Cu2O(100) (native Cu oxide model, 5.6 bridging OH/nm²) vs. a-SiO2 (4.1 OH/nm²), initial uptake of tricarbonyl(trimethylenemethane)ruthenium after the inhibitor acetylacetone (enol) (100 Pa; a full layer wherever it stays), 10 Pa precursor partial pressure
functional: transition-state theory on r2SCAN+rVV10 (no better than guessing on published processes)
remark: this method missed its lab check on sticking probabilities; first steps on ideal surfaces, not a film's selectivity; one patch of a glass that a learned potential made; the reference surface relaxed to a lower form; the slab has a lower form; this approach missed its lab check on selectivity; uptake on oxidised Cu is rough
lg of the uptake rate on surface-oxidised Cu relative to that on SiO2, at 150 °C: -19.6